DFT results

| Compound | Space group | Case | Theory | Remark | Result |
|---|---|---|---|---|---|
| rock-salt TiN | Fm-3m | C on N's site | r²SCAN | not checked against measurements | isotropic elastic dipole (positive for lattice expansion) 2.3 eV |
| Cu | - | Sb at a substitutional site (SbCu) | r²SCAN | the same calculation in PBEsol missed its lab check | isotropic elastic dipole (positive for lattice expansion) 11.8 eV |
| MgO | - | vacancy on the O sublattice (VO), in its lowest form at each charge | DD-r2SCAN | not checked against measurements | isotropic elastic dipole in charge state 0 (positive for lattice expansion) 2.4 eV |
| Si | - | Mg at an interstitial site (Mg_i), in its lowest form at each charge | r²SCAN | - | one third of the trace of the isotropic elastic dipole tensor, Tr(P)/3, in the +2 charge state with the Fermi energy at the valence-band edge (positive if the defect expands the lattice) 8.5 eV |